First-principles data

1. Fr<sub>3</sub>KBr<sub>4</sub> (space group Cmmm): HSE06 bulk modulus 11 GPa